Calculated properties

Q: What does PBEsol give for InGa2BAsP3 (Cm, #8)?
A: The K0 is 84 GPa.